{"compound": "HF attack on a HfF3-OHf(OH)3 cluster representing HfO2 with Hf–O bond rupture in aqueous medium", "system": "plus 3 explicit H2O, etchant conc. 1 M, route beginning with attachment of the incoming group to the metal", "method": "ωB97M-V/SMD//B3LYP-D4", "remark": "this method missed its lab check; includes the metal's uptake of water; the metal may hold too few waters; forms with a further bridge, which can be much lower, were left out", "G_rel of the reactant complex (RC) at 25 °C, with the infinitely separated reactants set to zero [kJ mol⁻¹]": -109.9, "activation free energy ΔG‡ from the isolated reactants to TS1 at 25 °C (H transfer with formation of the Hf-F bond) [kJ mol⁻¹]": -86.1, "Gibbs energy with respect to the infinitely separated reactants of the intermediate with the bond intact and a new group other than water coordinated to the metal at 25 °C [kJ mol⁻¹]": -177.0, "ΔG‡(TS2) with respect to the separated reactants for Hf–O bond scission at 25 °C [kJ mol⁻¹]": -111.5, "G(product complex) − G(separated reactants) at 25 °C [kJ mol⁻¹]": -131.0}
{"compound": "HF2⁻-induced splitting of the Ti–O bond in a water-solvated titanium silicate cluster (TiF3-OSi(OH)3)", "system": "plus 3 explicit H2O, etchant conc. 1 M, route beginning with attachment of the incoming group to the metal", "method": "r2SCAN-D4/SMD//B3LYP-D4", "remark": "this method missed its lab check; includes the metal's uptake of water; the metal may hold too few waters; forms with a further bridge, which can be much lower, were left out", "G_rel of the reactant complex (RC) at 25 °C, with the infinitely separated reactants set to zero [kJ mol⁻¹]": -64.1, "activation free energy ΔG‡ from the isolated reactants to TS1 at 25 °C (H transfer with formation of the Ti-F bond) [kJ mol⁻¹]": -33.7, "Gibbs free energy of the first intermediate (bond intact, new non-water ligand on the metal) relative to the separated reactants at 25 °C [kJ mol⁻¹]": -83.2, "Gibbs free energy change ΔG on going from the separated reactants to the second TS (Ti–F bond formation) at 25 °C [kJ mol⁻¹]": -56.5, "Gibbs free energy of the second intermediate (bond intact, new non-water ligand on the metal) relative to the separated reactants at 25 °C [kJ mol⁻¹]": -80.5, "Gibbs free energy of the third intermediate (bond intact, new non-water ligand on the metal) relative to the separated reactants at 25 °C [kJ mol⁻¹]": -97.3}